Calculated properties

Calculations on carbon-site manganese in 4H-CSi (P63mc) (4H, C(k) site, q = +2, 3 unpaired electrons, off-center Mn resembling an interstitial-vacancy pair, phonon-carrier scattering neglected, defect concentration 1×10²⁰ cm⁻³) with HSE06 (partly with r2SCAN force constants) + T-matrix and Boltzmann transport (remark: the same calculation in r2SCAN missed its lab check on dopants that give free carriers; the defect's scattering is probably a little low; leaves out scattering by the defect's spin or reorientation; from a small supercell, whose images affect the defect strongly) yield a mean phonon-defect scattering rate (2 THz) of 0.79 ns⁻¹, a mean phonon-defect scattering rate (3 THz) of 8.5 ns⁻¹, a mean phonon-defect scattering rate (4 THz) of 220 ns⁻¹, a mean phonon-defect scattering rate (6 THz) of 230 ns⁻¹, a mean phonon-defect scattering rate (8 THz) of 220 ns⁻¹ and a mean phonon-defect scattering rate (12 THz) of 170 ns⁻¹. With r2SCAN+rVV10, we obtain for benzaldehyde adsorbed on amorphous SiO2 with 2.1 OSiMe3 and 2.1 OH per nm² (coverage 0.69 per nm², intact) (remark: one small patch, and a learned potential made the glass; the surface is metastable, as it has a lower form; at best metastable, as a reacted form is lower in r2SCAN+rVV10) a deformation energy of the surface of 0.26 eV, a deformation energy of the adsorbate of 0.02 eV, an interaction energy of the deformed adsorbate and surface of -1.04 eV and a nonlocal dispersion term of the adsorption energy of -0.47 eV. Calculations on the gas-phase dissociation TiMeF → TiMe + F with CCSD(T)//ωB97X-D3(BJ) (remark: not checked against measurements) yield a bond dissociation energy at 0 K of 6.55 eV. With DFT (r2SCAN), we obtain for an In atom (neighbours O at 2.07, 2.10, 2.15 and 2.29 Å; nearest metal Zn at 3.16 Å; 2.15 Å from the defect) with the most spin in its sphere at an O vacancy (charge +1; the missing O was bonded to 2 In and 1 Zn; nearest metals Zn at 1.9 Å, In at 2.2 Å, In at 2.5 Å, Zn at 2.8 Å and Zn at 3.1 Å) in amorphous InGaZnO₄ quenched at 270 K/ps (remark: a learned potential made the glass; this form is never the stable one in HSE06) a net s spin on the atom (in its PAW sphere) of 0.097 electrons, a net p spin on the atom (in its PAW sphere) of 0.066 electrons and a net d spin on the atom (in its PAW sphere) of 0.006 electrons. With transition-state theory on rev-vdW-DF2//r2SCAN+rVV10, we obtain for bis(ethylbenzene)molybdenum adsorbed on a full inhibitor layer of butanal (bound by butanal → C4H7O* + ½ H2; 5.6 per nm²) on pristine (100) surface of TiN (1.78 nm² periodic slab model) (remark: not checked against measurements; its electronic state is in doubt; with estimated vibrations) a log10 of the rate constant of molecular desorption in s⁻¹ (150 °C) of 12.9. Calculations on the reaction C5H9O2* + H* → tBuCOOH at a full inhibitor layer of pivalic acid (bound by tBuCOOH + OH* → C5H9O2* + H2O; 3.3 per nm²) on amorphous HfO₂ surface with an OH density of 6.7 nm⁻² (1.19 nm² periodic slab model) with r2SCAN+rVV10 (remark: this method missed its lab check on layers' densities and losses; one patch of a glass that a learned potential made) yield a reaction energy (to the separated products) of 2.52 eV. With HSE06 on r2SCAN+rVV10 geometries, we obtain for polar orthorhombic (Pca21) Hf0.5Zr0.5O2 with Lu on 3.12% of the cation sites and Ta on 3.12% of the cation sites (stress-free, one quasi-random Hf15Zr15LuTaO64 cell, uniform polarization reversal with oxygen crossing the cation planes, through Pbcm) a calculated band gap (at the transition state) of 5.34 eV. Calculations on a free-standing 0.63 nm thick (100) film of Mo (Im-3m) (4 atomic layers, with 10.1 H atoms/nm² adsorbed in an ordered layer on the top face) with DFT (r2SCAN) (remark: this method missed its lab check on elements' work functions) yield a work function (mean of the top and bottom faces) of 4.20 eV. With RPBE, we obtain for Mg at the Mo(110)/β-Si₃N₄(0001) coincidence interface (area per solute 1.05 nm², supercell with 15:2 surface cells, rotation angle 19.5°, in-plane strains in Si₃N₄ of 3.6% and 1.5%) (remark: not checked against measurements; an idealized interface, with no sites tried inside the Si3N4) a segregation energy from a substitutional site in bulk Mo (negative if bound) (most stable site) of -1.09 eV. Calculations on an O atom (neighbours Zn at 2.11 Å (which has 4 O), In at 2.12 Å (5 O), In at 2.15 Å (5 O), In at 2.22 Å (6 O); 3.47 Å from the defect) at an O vacancy (charge +1; the missing O was bonded to 3 In and 1 Zn; nearest metals Zn at 1.8 Å, In at 2.1 Å, In at 2.1 Å, In at 2.9 Å and In at 3.1 Å) in a-In-Zn-O (cation ratio In:Zn = 1:1) with DFT (r2SCAN) (remark: a learned potential made the glass; it may ionize in a larger cell; this form is never the stable one in HSE06) yield a net s spin on the atom (in its PAW sphere) of 0.005 electrons and a net p spin on the atom (in its PAW sphere) of 0.047 electrons. With ωB97X-D3(BJ), we obtain for the transition state of the gas-phase abstraction Ir(acac)(CO)2 + NH2 → Ir(CH3C(O)CHC(CH2)O)(CO)2 + NH3 (doublet path; acac: acetylacetonate) a magnitude of the imaginary frequency of 1776 cm-1, a C-N distance (additional bond between the two reactants) of 2.58 Å, a C-N Mayer bond order (additional bond between the two reactants) of 0.12, a total Hirshfeld charge on the first reactant's atoms of 0.02 e and a net spin population on the first reactant's atoms of 0.43. Calculations on (cyclopentadienyl)tris(dimethylamido)hafnium adsorbed on a full inhibitor layer of butyl(dimethylamino)dimethylsilane (bound by SiMe2(nBu)(NMe2) → SiC8H20N* + ½ H2; 1.3 per nm²), less one molecule per cell, on pristine Cu(111) (1.48 nm² periodic slab model) with rev-vdW-DF2//r2SCAN+rVV10 (remark: not checked against measurements) yield a molecular adsorption energy (negative if bound) of -1.07 eV.